First-principles data

1. triclinic Ag4HgCl7 [P-1]: r2SCAN+rVV10 closest Hg–Cl contact distance 2.36 Å, closest Ag–Cl contact distance 2.56 Å